Calculated properties

1. C11b Ti2Pd, (101) surface plane, 14.7 Å film: DFT-HSE06 vacuum work function 3.2 eV
2. Pd2NiAu3Sn6 (C2/m), (110) surface plane, 4.0 Å film: DFT-r2SCAN vacuum work function 4.4 eV
3. ordered CdS0.4Te0.6 (Imm2), neutral tellurium monovacancy (site 1 of 2), 30-atom cell, from the pure elements: DFT-HSE06 (remark: doubtful: it includes the strain energy of another functional's geometry) energy of formation 2.8 eV
4. Fe7Co (Fmmm), (110) surface plane, 4.0 Å film: PET-OMat-S (machine-learned potential) specific surface energy 2.4 J/m2
5. Ti4MoIr3 (I4/mmm): DFT-PBEsol mean density of states in a window of roughly ±0.2 eV centred on EF 0.535 states/eV per atom, shear modulus (VRH average) 83.59 GPa, isotropic Young's modulus in the Voigt–Reuss–Hill (VRH) scheme 224.4 GPa, C11 370.3 GPa, C12 163.2 GPa, C13 166.3 GPa
6. Al2Se3 (I41md), zinc substituting for aluminum, 1 in 16: DFT-r2SCAN a 7.071 angstrom, c 11.14 angstrom, average distance from the impurity site to the 4 nearest atoms 2.475 angstrom, ΔV_atom/V_atom -0.004 %
7. LaCoAl (C2/m): DFT-r2SCAN average volume per atom 20 Å³/atom
8. Ba2CaB2Se5S (P1): PET-OMAD-S (machine-learned potential) shear modulus (VRH average) 15.09 GPa, isotropic Young's modulus in the Voigt–Reuss–Hill (VRH) scheme 39.75 GPa, highest Γ-point phonon frequency of the simulation cell 815.4 cm^-1, E_mix (ref. Ba2CaB2S6 and Ba2CaB2Se6, both C2/m) 1.688 meV atom⁻¹, Voigt-Reuss-Hill Poisson ratio ν_VRH 0.317, speed of sound (longitudinal, polycrystalline) 3.563 km/s